DFT results

We ran DFT (LDA) on O_N (site 1 of 4) in trigonal Mo3Ti3C2N4 (P3m1, #156) (8.33% O) and found that its density of states within about 0.4 eV of the Fermi level is 0.442 states/eV per atom.

When the (001) scheelite-type ZrGeO4 surface (7.9 Å film) is calculated with HSE06@PBE, the computed smallest direct gap is 5.935 eV.